Calculated properties

- α-cristobalite SiO2(101) at a hydroxyl coverage of 4.9 nm⁻² (one OH per silanol Si), reaction O-SiHCl2* + H2O2 → O-SiHCl(OOH)* + HCl (co-reactant's ligand exchange; following O-H* + SiHCl3 → O-SiHCl2* + HCl; the grafted Si is bonded to one O of the surface), 1.63 nm² cell: transition-state theory on r2SCAN+rVV10 (remark: this method missed its lab check on barriers; a higher saddle may lie on the way) log10 of the barrier-crossing rate in s⁻¹ per vacant site from the gas phase at 100 °C and 1 Torr 1.7, log10 of the barrier-crossing rate in s⁻¹ per vacant site from the gas phase at 200 °C and 1 Torr 1.2, log10 of the barrier-crossing rate in s⁻¹ per vacant site from the gas phase at 300 °C and 1 Torr 0.9, log10 of the barrier-crossing rate in s⁻¹ per vacant site from the gas phase at 400 °C and 1 Torr 0.7, log10 of the rate constant (s⁻¹) for reaction from the adsorbed state at 100 °C 5.0, log10 of the rate constant (s⁻¹) for reaction from the adsorbed state at 200 °C 6.2